Simulation summary

ATO-AlAsO4 with Cd substitution and a charge-balancing H⁺ by the DFT code (rVV10) → binding energy of NH3 106 kJ mol⁻¹, binding energy of H2O 81.7 kJ mol⁻¹, density (calc.) 2.87 g/cm3, Df 4.0 Å